Simulation summary

One CO molecule in P-doped amorphous SiO2 (PSG) with eight Si atoms for every P atom (simulation cell Si32P4O74) (at one cell's limiting aperture, a ring window of 9 Si, 1 P and 10 O atoms, centered 2.22 Å from the closest atom of the undeformed glass, nearest contact C–O 2.46 Å) was studied in r2SCAN+rVV10 (remark: not checked against measurements; the glass is a bond-switching model), where its activation energy for permeation, from the gas phase to the top of the easiest path through the glass equals 0.88 eV, its overall diffusion barrier along the optimal minimum-energy path (MEP) through the glass, referenced to the lowest-energy site equals 1.25 eV and its ΔE_ZPE for the barrier to permeation equals 0.05 eV.
Within r2SCAN+rVV10, one Cl2 molecule in organosilicate glass (SiCOH) with 25% of the bridging O atoms replaced by CH2 (Si32C16O48H32 supercell) (bottleneck in one cell, ring of 8 Si + 1 C + 7 O, center 1.45 Å from the closest atom of the pristine glass, closest contact d(Cl–H) = 2.40 Å) (remark: not checked against measurements; the glass is a bond-switching model; for the intact gas, which may also react with the glass) is found to have an activation energy for permeation, from the gas phase to the top of the easiest path through the glass of 0.74 eV, an overall diffusion barrier along the optimal minimum-energy path (MEP) through the glass, referenced to the lowest-energy site of 1.28 eV and a ΔE_ZPE for the barrier to permeation of 0.04 eV.
Within PBE0-D3(BJ) on r2SCAN+rVV10 geometries, one Kr atom in hydrogenated a-SiCN containing 39 atom % H (Si36N22C28H54 supercell) (bottleneck geometry for a single cell: centre to nearest atom of the empty glass 1.09 Å, shortest guest–glass separation Kr···H 2.51 Å) (remark: not checked against measurements; the glass is a bond-switching model) is found to have an activation energy for permeation, from the gas phase to the top of the easiest path through the glass of 0.87 eV and an overall diffusion barrier along the optimal minimum-energy path (MEP) through the glass, referenced to the lowest-energy site of 1.01 eV.
Within PBE0-D3(BJ) on r2SCAN+rVV10 geometries, one CO2 molecule in a-Si4O5N2 (at one cell's limiting aperture, a ring window of 8 Si, 4 N and 4 O atoms, centered 1.93 Å from the closest atom of the undeformed glass, nearest contact C–O 2.29 Å) (remark: not checked against measurements; a learned potential made the glass; for the intact gas, which may also react with the glass) is found to have an activation energy for permeation, from the gas phase to the top of the easiest path through the glass of 2.79 eV and an overall diffusion barrier along the optimal minimum-energy path (MEP) through the glass, referenced to the lowest-energy site of 3.05 eV.